First-principles data

crystal  case  theory  remark  result
amorphous La2O3  reaction La-O + H2O → La-OH + H-O of one molecule with one La-O bond, at one 2.45 Å bond picked for a low transition state, with the attacked La bonded to 6 O, and the leaving O to 4 La at angles of 91°, 102° and 152° to the bond  r2SCAN+rVV10  a learned potential made the glass; other bonds change too; the attacked bond doesn't fully break  ZPE of the transition state minus that of the free gas and the empty glass -0.01 eV; ΔZPE of reaction (vs. free molecule + bare glass) 0.09 eV
hydroxylated monoclinic HfO2(-111), with 2.3 terminal OH and 2.3 bridging OH per nm²  reaction Co(CO)3(NO) → Co(CO)2(NO)* + CO (neutral ligand's displacement), 1.31 nm² cell  r2SCAN+rVV10  -  zero-point energy correction to the transition-state energy relative to the separated reactants -0.04 eV; zero-point correction to ΔE_rxn, from the separated reactants to the separated products -0.07 eV
(100)-(2×1) Si₀.₅Ge₀.₅ with one Cl on each dimer atom  etch step (*Si)GeCl3 + Cl(g) → *Si• + GeCl4(g) (Cl• breaking the last Ge-Si back bond, from the Ge side; once the site has reacted with 2 Cl2), starting geometry around one Ge atom: Ge-Cl bonds of 2.17, 2.18 and 2.19 Å, Ge-Si bond of 2.53 Å, in a cell of 1.22 nm²  r2SCAN+rVV10  includes the strain of a crowded layer; one random arrangement of the alloy; without the halogen atom's spin-orbit coupling  zero-point energy correction to the transition-state energy, relative to the separated reactants 0.00 eV; zero-point energy correction to the pre-reaction adsorption energy 0.01 eV; change in zero-point energy from the separated reactants to the separated products 0.02 eV
GeO₂ in non-crystalline form  reaction Ge-O + NH3 → Ge-NH2 + H-O of one molecule with one Ge-O bond, d(Ge–O) = 1.76 Å for one typical bond, attacked Ge: O at 1.74, 1.75, 1.76, 1.77 Å, leaving O: 2 Ge, angle to the bond 126°  r2SCAN+rVV10  a learned potential made the glass; other bonds change too; the highest of 2 saddles; rough, as the saddle's unstable mode wasn't resolved; the attacked bond doesn't fully break; a higher saddle may lie on the way  ZPE of the transition state minus that of the free gas and the empty glass 0.08 eV
amorphous Si₄₂C₁₀O₆₄ cell representing H-free SiOC with 9 at.% C  reaction Si-C + H2S → Si-SH + H-C of one molecule with one Si-C bond, at one 1.97 Å Si–C bond picked for a low product, with the attacked Si bonded to 3 O and 1 C, and the leaving C to 4 Si at 100°, 110° and 111° to the bond  r2SCAN+rVV10  the glass is a bond-switching model; the highest of 2 saddles  ZPE of the transition state minus that of the free gas and the empty glass 0.03 eV
NH₂/NH-terminated β-Si₃N₄(0001) (6.0 NH₂/nm², 6.0 NH/nm²)  etch step (*N)2(*NH)SiH + HCl(g) → (*N)2(*NH)SiCl + H2(g) (HCl replacing H), A_cell = 1.50 nm²  r2SCAN+rVV10  -  ZPE correction to the transition-state energy relative to the separated reactants 0.03 eV; change in zero-point energy from isolated reactants to isolated products -0.11 eV
WO₃ in non-crystalline form  reaction W-O + HF → W-F + H-O of one molecule with one W-O bond, at a representative 1.69 Å bond between W and O, attacked W bonded to 6 O, the O that leaves bonded to 1 W  r2SCAN+rVV10  a learned potential made the glass; its cells are open ones, with large voids; the attacked bond doesn't fully break  ZPE of the transition state minus that of the free gas and the empty glass -0.02 eV; ΔZPE of reaction (vs. free molecule + bare glass) 0.11 eV
bare NiO(100) surface  ligand transfer O* + SOCl2 → O-SOCl* + Cl*, which hands Cl to a top Ni atom (originally bonded to 5 O), 1.38 nm² slab cell  r2SCAN+rVV10  the saddle covers only a later part of the step; the saddle may be that of another motion  zero-point energy correction to the transition-state energy, relative to the separated reactants 0.05 eV
ZrO₂ in non-crystalline form  reaction Zr-O + CH3OH → Zr-OCH3 + H-O of one molecule with one Zr-O bond, single 2.02 Å bond picked for low TS energy, attacked Zr 6-fold coordinated by O, leaving O 3-fold coordinated by Zr with its other bonds at 130° and 132° to this one  r2SCAN+rVV10  a learned potential made the glass; other bonds change too; the attacked bond doesn't fully break  ZPE of the transition state minus that of the free gas and the empty glass 0.01 eV; ΔZPE of reaction (vs. free molecule + bare glass) 0.11 eV
phosphosilicate glass (P/Si molar ratio 0.125, simulated as Si₃₂P₄O₇₄)  reaction P=O + HCl → P(Cl)-OH of one molecule with one P=O bond, selected typical bond: 1.45 Å, bonds from target P to O: 1.45, 1.55, 1.55 and 1.59 Å, coordination of the double-bond O: 1 P  r2SCAN+rVV10  the glass is a bond-switching model; rough, as the saddle's unstable mode wasn't resolved  ZPE of the transition state minus that of the free gas and the empty glass 0.12 eV
Na₂Si₂O₅ in non-crystalline form  reaction Na-O + NH3 → Na-NH2 + H-O of one molecule with one Na-O bond, at a representative 2.24 Å Na–O bond, with the attacked Na coordinated by 5 O, and the leaving O by 1 Si and 3 Na at 86°, 116° and 120° to that bond  r2SCAN+rVV10  a learned potential made the glass; other bonds change too; the attacked bond doesn't fully break; includes a lasting rearrangement of the glass; a higher saddle may lie on the way  ZPE of the transition state minus that of the free gas and the empty glass 0.04 eV